Computed values

| crystal | case | functional | remark | two-body interaction energy at 2.2 Å separation [eV] | two-body interaction energy at 2.4 Å separation [eV] |
|---|---|---|---|---|---|
| neutral Sc atom interacting with a neutral Ag atom in vacuum | most stable electronic state found, E = 0 for the dissociated atoms | scalar-relativistic MP2 | not checked against measurements | -0.705 | -1.184 |